DFT results

r²SCAN on HSE06 geometries run on 2H-AlN, Ru_Al defect, charge 0, spin 1/2, about C1 symmetry, nucleus: Al with 4 N at 1.86 to 1.89 Å, 3.21 Å from the atom with the most spin finished: quadrupole coupling eQVzz/h of ²⁷Al = -2.06 MHz, net spin on the atom (in its Voronoi cell) = 0.015 electrons